DFT results

Calculations on a Si-on-C antisite in 4H-SiC (4H polytype, charge +1, spin 1/2, on the quasi-cubic site of C, about C1 symmetry, nucleus: C with 4 Si at 1.87 to 1.91 Å, 3.11 Å from the atom with the most spin, mean of 2 alike) with DD-PBE0 on HSE06 geometries yield an isotropic ¹³C hyperfine coupling constant of 13.6 MHz, a ¹³C anisotropic hyperfine parameter b (A∥ = a + 2b) of 11.7 MHz and a local spin population from Voronoi analysis of 0.106 electrons.